When Cu₂NaP₂ (space group No. 139) is calculated with phonons alone in r²SCAN, at 300 K, the electron mean free path λ at room temperature (r2SCAN) is 17.3 nm. When kalicinite (KHCO₃) is calculated with HSE06, the calculated minimum direct band gap is 7.20 eV.